At the GW (G0W0@r2SCAN) level, ordered Sc0.375Ga0.125Al0.5N (Cm, monoclinic) ((010) in-plane biaxial strain of -1%) shows a calculated smallest direct gap of 4.522 eV.